DFT results

ZnGa2SiSb4 in I-42m, temperature: 600, bands: hse06, carriers: electrons, doping: 19 | r²SCAN's bands fitted to HSE06's (with spin-orbit coupling) | electronic band gap used (HSE06 hybrid functional, spin-orbit effects included) 0.85 eV
wurtzite BeTe in P63mc, temperature: 900, bands: hse06, carriers: electrons, doping: 19 | r²SCAN's bands fitted to HSE06's (with spin-orbit coupling) | electronic band gap used (HSE06 hybrid functional, spin-orbit effects included) 2.60 eV